Bi2Se3 (space group Pnma), neutral F interstitial, 40-atom cell, Bi-rich
functional: r²SCAN+D4
remark: doubtful: it includes the strain energy of another functional's geometry
defect formation energy: -2.14 eV

Cs2NaGaCl6 (space group R-3m)
functional: PBE+D3(BJ)
remark: doubtful: it includes the strain energy of another functional's geometry
ΔH_f: -1.80 eV per atom

V2WC3 (space group P-62c)
functional: PBE
N(E) within ~0.4 eV of E_F: 0.758 states/eV per atom

FeCo2 (0001) surface (space group P-3m1), 12.3 Å film
functional: optB88-vdW
remark: doubtful: it includes the strain energy of another functional's geometry
surface energy σ: 2.42 J m-2

Sb2S3 (space group R-3m), isolated sheet, 3 layers
functional: r²SCAN+D4
EA: 5.07 eV

TiNbC2 (space group P4/mmm), neutral Ti vacancy, 32-atom cell, from the pure elements
functional: PET-OMat-S (machine-learned potential)
defect formation energy: 5.95 eV

Lu3InAl4O12 (space group R3)
functional: SevenNet-l3i5 (machine-learned potential)
G_VRH: 92.36 GPa
modulus of elasticity (Hill average): 231.0 GPa
highest Gamma-point phonon wavenumber of the calculated cell: 715.9 cm^-1
ΔH_mix relative to LuAlO3 (R3c) and InAlO3 (R3c): 3.872 meV per atom
polycrystalline Poisson's ratio ν (Hill average): 0.251
polycrystalline longitudinal sound velocity: 6.077 km/s

SrCaOsH6 (110) surface (space group F-43m), 7.8 Å film
functional: PW91
calculated min. direct gap: 1.655 eV

V2S3Te (space group P3m1), neutral S-on-Te antisite, 24-atom cell, from the pure elements
functional: LDA
remark: doubtful: it includes the strain energy of another functional's geometry
defect formation energy: -1.57 eV

Ni2GeSi (space group P21), (001) surface, 4.6 Å film
functional: PBEsol
N(E) within ~0.2 eV of E_F: 0.422 states/eV per atom

MnP-type PdGe (space group Pnma), neutral B interstitial, 32-atom cell
functional: r2SCAN
maximum host-atom displacement Δr_max: 0.301 Å

B2 RuGa (space group Pm-3m), neutral Ru vacancy, 32-atom cell, Ru-rich
functional: PBEsol
remark: doubtful: it includes the strain energy of another functional's geometry
defect formation energy: 0.78 eV

CdAs2O6 (space group P-31m), (11-20) surface, 4.9 Å film
functional: PBEsol
EA: 5.43 eV

ZrSnS4 (space group P2/m)
functional: LDA
remark: doubtful: it includes the strain energy of another functional's geometry
ΔH_f: -1.03 eV per atom

gamma-CuTi-type TiAg
functional: r2SCAN
N(E) within ~0.2 eV of E_F: 0.382 states/eV per atom
avg. Fermi velocity v_F: 4.680 10⁵ m/s

Cu3In2AlO6 (100) surface (space group C2/m), 14.3 Å film
functional: PBE
EA: 5.50 eV